## ZnO (space group P63mc) doped with 2.6×10²¹ cm⁻³ Ti (6.25% of the Zn sublattice), neutral dopants repeated periodically, r2SCAN lattice constants of the undoped host, site symmetry m (Cs), SOC neglected
DFT (r2SCAN) results
remark: not checked against measurements; another form is close in energy, and other methods may prefer it
average energy of the spin-minority Ti d-derived level within the conduction band, referenced to the valence-band maximum: 4.08 eV
lowest energy of the minority-spin Ti d-like level lying in the conduction band, measured from the valence-band maximum: 3.83 eV
E_top(Ti d, minority spin, in CB) − E_VBM: 4.18 eV
occupancy of the minority-spin Ti d resonance in the conduction band: 0.0 %
Ti site projection of the spin-minority Ti d-derived conduction-band state: 76 %